Simulation summary

Task: estimate the GGA-PBE result for MnWO4 [P2/c].
Answer: shear modulus of a randomly oriented polycrystal 48.3 GPa, Young's modulus of a randomly oriented polycrystal 128 GPa, Poisson's ratio (polycrystalline average) 0.322, C11 181 GPa, C12 74.5 GPa and C13 92.6 GPa